DFT results

According to hybrid DFT (HSE06), a neutral Sb vacancy (next to 4 Al) in In$_{3}$Al$_{3}$As$_{4}$Sb$_{2}$ (space group #8) (supercell of 36 atoms) has a calculated largest gap near E$_{F}$ of 0.630 eV and a calculated HOMO-LUMO gap of 0.000 eV.
According to hybrid DFT (HSE06), a substitutional Si impurity at the As site in In$_{4}$P$_{2}$AsSb (space group #121) (substituted fraction x = 1/4) has a calculated largest gap near E$_{F}$ of 0.413 eV and a calculated HOMO-LUMO gap of 0.000 eV.
At the DD-RSH-CAM level, triclinic CaSi$_{2}$O$_{5}$ shows a calculated largest gap near E$_{F}$ of 9.133 eV and a calculated HOMO-LUMO gap of 9.133 eV.
At the hybrid DFT (HSE06) level, P substituting for O (site 1 of 9) in La4LuScO9 (space group Cm) (1 in 18) shows a calculated largest gap near E$_{F}$ of 1.870 eV, a calculated HOMO-LUMO gap of 1.574 eV, a net spin magnetic moment per cell of 1 μB and a maximum local spin moment of 0.536 μB.